first transition state in the aqueous oxidation of the Ge-Si bond of GeH2(OH)-SiH3 (a cluster model of SiGe) by peracetic acid with HF, 3 further explicit waters, etchant at 1 mol/L, its parts already together, multistep oxidation; at this point: Si-O forms by B3LYP-D4/C-PCM => length of the Ge–Si bond to the leaving group 2.396 Å, magnitude of the imaginary frequency ν‡ 74 cm-1